Computed values

| Compound | Space group | Method | Remark | Energy of formation [eV/atom] |
|---|---|---|---|---|
| Mo4STe7 | Pm | rev-vdW-DF2 | - | -0.3 |
| Re2Mo2S7Se | P3m1 | PET-OMat-S (machine-learned potential) | doubtful: it includes the strain energy of another functional's geometry | -0.5 |
| trigonal NbWSSe3 | P3m1 | rev-vdW-DF2 | - | -0.8 |
| tetragonal Sr2HfTiO6 | P4/mbm | rSCAN | doubtful: it includes the strain energy of another functional's geometry | -3.6 |
| trigonal Ga2InB3As6 | P3m1 | rev-vdW-DF2 | - | 0.2 |
| InBPAs | P3m1 | DFT (PBEsol) | - | 0.2 |
| monoclinic Ni3Cu5 | P2/m | SevenNet-0 (machine-learned potential) | - | 0.0 |
| MgZn5STe5 | P3m1 | DFT (LDA) | - | -0.4 |
| rhombohedral Co2PF | R-3m | DFT (PBEsol) | - | -0.6 |
| rhombohedral Hg2AsCl | R3m | DFT (LDA) | - | -0.2 |
| rhombohedral AuAlTe2 | R-3m | PET-OMAD-S (machine-learned potential) | - | -0.1 |
| monoclinic HfTa3O8 | C2/m | SevenNet-l3i5 (machine-learned potential) | - | -2.8 |
| trigonal Li2CuClBr2 | P3m1 | PET-OMat-S (machine-learned potential) | - | -1.2 |
| orthorhombic NaScBi2Sb2 | Amm2 | PET-MAD-S 1.6 (machine-learned potential) | - | -0.4 |
| monoclinic SnGeSi10 | Cm | DFT (PBEsol) | - | 0.1 |
| monoclinic S3Cl2 | P21/c | optB88-vdW | doubtful: it includes the strain energy of another functional's geometry | -0.3 |
| CoCu | P-6m2 | DFT (PBEsol) | - | 0.2 |
| orthorhombic MgHgO2 | Amm2 | MACE-MPA-0 (machine-learned potential) | - | -1.5 |
| orthorhombic EuNd2Tl3In2 | Cmcm | PBE+U | - | -0.4 |
| monoclinic Ti2PdNiSi4 | Pm | MS2 | doubtful: it includes the strain energy of another functional's geometry | -0.3 |
| ZnFeO2 | P4/mmm | DFT (LDA) | doubtful: it includes the strain energy of another functional's geometry | -1.4 |
| rhombohedral In3Ga4Sb2As5 | R3m | PET-OMAD-S (machine-learned potential) | - | -0.2 |
| orthorhombic TiWSi4 | Amm2 | PET-OMat-S (machine-learned potential) | - | -0.3 |
| monoclinic Ta2WMoP4 | Pm | DFT (PBE) | - | -0.7 |
| orthorhombic Hf3Zr4Si | Pmm2 | DFT (PBE) | - | -0.1 |
| monoclinic W2SSe3 | P21/m | DFT (LDA) | doubtful: it includes the strain energy of another functional's geometry | -0.7 |
| NaCoZr2H11 | C2/m | DFT (PBEsol) | doubtful: it includes the strain energy of another functional's geometry | -0.2 |
| Ge2BiGaTe5 | R3m | PET-OMat-S (machine-learned potential) | doubtful: it includes the strain energy of another functional's geometry | -0.1 |
| rhombohedral Ag7VO6 | R3 | PBE+U | - | -0.7 |
| orthorhombic Mo2S3Se | Pmn21 | PBE+D3(BJ) | - | -0.9 |
| trigonal SbGe2BiSe5 | P3m1 | DFT (LDA) | doubtful: it includes the strain energy of another functional's geometry | -0.2 |
| orthorhombic Er3Ni6As2P4 | Immm | DFT (PBE) | - | -0.9 |